DFT results

Formula	Space group	Case	Method	Remark	Result
CdTe (cadmium telluride)	F-43m, no. 216	under (001)[100] shear, all other stress components relaxed	HSE06 on r²SCAN geometries	the same calculation in r2SCAN missed its lab check	estimated ideal shear strength (ISS) at the peak strain from r2SCAN 5.58 GPa
MgAl2O4 (magnesium aluminate)	Fd-3m, no. 227	spinel, shear system (111)[1-10], other stress components relaxed	RPBE	the same calculation in r2SCAN missed its lab check; in r2SCAN an instability sets in before the peak	theoretical strength in shear τth (first local maximum of the Cauchy stress) 14.7 GPa